Within r2SCAN, WVN (P2/m) is found to have a mean density of states in a window of roughly ±0.2 eV centred on E_F of 0.478 states/eV per atom, a Drude plasma energy ħω_p averaged over directions of 2.884 eV and a mean ρ_0 × λ over crystal directions of 18.44 10⁻¹⁶ Ω m². Within PBEsol, BaSrTe2 (R3m) is found to have a hole effective mass m_h* harmonically averaged over directions of 0.336 mₑ, a Hill-averaged shear modulus G_H of 17.53 GPa, a Young's modulus E in the Hill approximation of 44.68 GPa, a single-crystal elastic constant C11 of 50.41 GPa and a single-crystal elastic constant C12 of 22.92 GPa. Within PET-OMat-S (machine-learned potential), VAl2 (Cmmm) is found to have an incompressibility of 121 GPa. SrInGaSe4 (I222) was studied in r²SCAN+D4, where its hole effective mass m_h* harmonically averaged over directions equals 0.761 mₑ, its highest phonon frequency at q = 0 for the cell used in the calculation equals 268.0 cm-1 and its mixing energy relative to SrIn2Se4 and SrGa2Se4 in the I422 structure equals 3.111 meV per atom. GaSc3Se3Te3 (Pm) was studied in rVV10, where its Hill-averaged shear modulus G_H equals 17.48 GPa, its Young's modulus E in the Hill approximation equals 44.00 GPa and its ν_VRH equals 0.259. RuNiGaSi (Pmmm) was studied in r2SCAN, where its volume per atom equals 12.3 Å3/atom. Within TASK, SnSiO4 (P2/c) (remark: doubtful) is found to have a hole effective mass m_h* harmonically averaged over directions of 2.177 mₑ. Hf3CO2 (Immm) (ε_biax = -1% in the (001) plane) was studied in SCAN, where its calculated E_g equals 0.00 eV.